crystal; system; functional; remark; minimum segregation energy over all sites, relative to a substitutional site in bulk MoSi2 (negative if bound) [eV]
C substituting for Si at the tetragonal MoSi2(110)/N-terminated WC-type TaN(0001) coincidence interface; one solute atom per 0.71 nm², matched at 4:9 surface cells, rotated by 0.1°, TaN strained by 2.8% and 2.5%; DFT (r2SCAN); "not checked against measurements; an idealized interface, with no sites tried inside the TaN"; -1.85
Ti on the Si site at the (103)[010] symmetric tilt grain boundary in C11b MoSi2; one solute atom per 0.99 nm²; RPBE; not checked against measurements; -1.36
C in place of Si at the MoSi2(110) (tetragonal) / TiN(111) (N-terminated) coincidence interface; one solute atom per 0.71 nm², matched at 4:9 surface cells, rotated by 0.1°, TiN strained by 0.9% and 0.6%; DFT (r2SCAN); "not checked against measurements; an idealized interface, with no sites tried inside the TiN"; -1.97